Simulation summary

| compound | case | method | remark | segregation energy at the preferred site with respect to the substitutional position in bulk Cu (negative = exothermic) [eV] |
|---|---|---|---|---|
| Si at the coherently matched interface of an h-BN bilayer with Cu(111) | areal solute density 1/0.66 nm⁻², commensurate 1:1 surface cells, θ = 0°, ε(BN) = 0.7%, 0.7% | rev-vdW-DF2 | not checked against measurements; an idealized interface, with no sites tried inside the BN | -0.34 |
| Zr at the Cu(111)/Ta-terminated rock-salt TaN(111) coincidence interface | areal solute density 1/0.72 nm⁻², commensurate 13:9 surface cells, θ = 13.9°, ε(TaN) = -2.3%, -2.3% | r2SCAN | not checked against measurements; an idealized interface, with no sites tried inside the TaN; the partner has distorted | -0.38 |